Task: estimate the PBEsol result for AgCuAl2Se4 [I-42m, #121].
Answer: formation enthalpy -0.56 eV/atom

Task: estimate the r²SCAN result for InAl2P2Sb [I-4m2].
Answer: formation enthalpy -0.41 eV/atom

Q: What does TPSS give for Sc4BiTe4 [C2/m, #12] (remark: doubtful: it includes the strain energy of another functional's geometry)?
A: The formation enthalpy is -1.17 eV/atom.

Q: What does PET-OMAD-S (machine-learned potential) give for In2AgZn [Pm, #6]?
A: The formation enthalpy is 0.01 eV/atom.

Task: estimate the RPA@r²SCAN result for Ti5Ir [Cmmm, #65].
Answer: formation enthalpy -0.34 eV/atom

Q: What does OFR2 give for La2PdAl6 [P-3m1, #164]?
A: The formation enthalpy is -0.55 eV/atom.

Task: estimate the PBEsol result for MgNbIrNi [F-43m, #216].
Answer: formation enthalpy -0.31 eV/atom

Q: What does r²SCAN give for MgHgO2 [Pmmn, #59]?
A: The formation enthalpy is -1.56 eV/atom.

Task: estimate the PBEsol result for K2NaNbSe4 [I-42m].
Answer: formation enthalpy -1.01 eV/atom

Q: What does r²SCAN give for Sr2NaLaIr [P4/mmm]?
A: The formation enthalpy is -0.27 eV/atom.

Task: estimate the HSE06 result for Ca2BiCl [R-3m, #166].
Answer: formation enthalpy -1.47 eV/atom

Task: estimate the PET-OMAD-S+D3(BJ) (machine-learned potential) result for Zn5SSe2Te2 [R3m, #160].
Answer: formation enthalpy -0.50 eV/atom

Q: What does HSE06 give for TiMo3CN [Imm2, #44] (remark: doubtful: it includes the strain energy of another functional's geometry)?
A: The formation enthalpy is -0.43 eV/atom.

Q: What does LAK give for NiAl2 [Cmmm, #65] (remark: doubtful: it includes the strain energy of another functional's geometry)?
A: The formation enthalpy is -0.32 eV/atom.

Task: estimate the rMS-RPBEl result for Mo2S2SeTe [P3m1] (remark: doubtful: it includes the strain energy of another functional's geometry).
Answer: formation enthalpy -0.31 eV/atom

Q: What does rVV10 give for YZnAsS [R-3m, #166]?
A: The formation enthalpy is -1.19 eV/atom.

Q: What does r²SCAN give for Cd3Zn3S2Se4 [P3m1, #156]?
A: The formation enthalpy is -0.80 eV/atom.

Task: estimate the r²SCAN+rVV10 result for Zr3InN [Pm-3m, #221].
Answer: formation enthalpy -1.01 eV/atom

Task: estimate the HSE06 result for VSn [P6/mmm] (remark: doubtful: it includes the strain energy of another functional's geometry).
Answer: formation enthalpy -0.14 eV/atom

Q: What does TPSS give for Y2Pt3PdZn2 [P3m1, #156] (remark: doubtful: it includes the strain energy of another functional's geometry)?
A: The formation enthalpy is -0.89 eV/atom.

Task: estimate the r²SCAN+rVV10 result for MoCuNi2 [I-4m2].
Answer: formation enthalpy 0.15 eV/atom

Task: estimate the PBEsol result for Ru4Zn2AlGe [P4/mmm, #123].
Answer: formation enthalpy -0.20 eV/atom

Task: estimate the MACE-MPA-0 (machine-learned potential) result for WCrN [P4/nmm, #129].
Answer: formation enthalpy -0.22 eV/atom

Task: estimate the r²SCAN result for MnInNO [Pmc21] (remark: not the ground state).
Answer: formation enthalpy -0.89 eV/atom